Simulation summary

A two-dimensional structure of titanium molybdenum telluride (TiMo3Te8) [Pm] (2 layers) was studied in PBE+D3(BJ), where its cleavage energy equals 0.70 J/m2.

Within PBE+D3(BJ), boron on the carbon site (site 2 of 5) in carborundum (SiC) [P3m1] (1 in 20) (remark: doubtful: it includes the strain energy of another functional's geometry) is found to have a substitution energy of 2.12 eV.

The neutral nitrogen interstitial in cobalt nickel silicide (CoNi3Si8) [Cmmm] (24-atom cell) was studied in GGA-PBEsol, where its largest shift of a host atom equals 0.321 Å.

Within GGA-PBEsol, the (001) surface of beta-tin Si [I41/amd] (10.5 Å film) is found to have a density of states within about 0.2 eV of the Fermi level of 0.338 states/eV per atom.

A (001) film of NiS (about 14 Å thick) was studied in GGA-PBE, where its density of states within about 0.2 eV of the Fermi level equals 0.789 states/eV per atom.

Within r²SCAN+rVV10, the (100) surface of AgCuAl [Imm2] (6.0 Å film) is found to have a density of states within about 0.2 eV of the Fermi level of 0.309 states/eV per atom.

In experiments on bulk MgO (NaCl type, Fm-3m), the band gap is 8.0 eV. Within PBE0@PBE, a (110) slab of magnesium monoxide (MgO) (6.0 Å film) is found to have a calculated band gap of 4.37 eV.

As measured, AlN (P63mc) has an ionisation energy of 9.5 eV (air-exposed epitaxial film, unchanged after sputter and anneal, synchrotron ARUPS). A (11-20) slab of aluminium nitride (AlN) (6.3 Å film) was studied in r²SCAN+D4, where its ionization energy equals 6.02 eV.

A two-dimensional structure of Sb2Se2Te [R3m] (1 layer) was studied in PBE0@PBE (remark: doubtful), where its electron affinity equals 4.36 eV.

Within HSE06@PBE, magnesium cadmium zinc telluride (MgCd2ZnTe4) [Cm] is found to have a calculated smallest direct gap of 1.728 eV.

TiSn2S3Se3 [R3] was studied in DFT-LDA (remark: doubtful: it includes the strain energy of another functional's geometry), where its energy of formation equals -0.64 eV/atom.

intermetallic CsRb [P4/mmm] was studied in GGA-PBE, where its lattice constant a equals 5.755 Å and its lattice constant c equals 6.181 Å.